Computed values

DFT-LDA run on rock-salt cadmium telluride in Fm-3m, (110) facet, film 6.4 angstroms in thickness (remark: doubtful: it includes the strain energy of another functional's geometry) finished: surface energy = 0.6 J/m2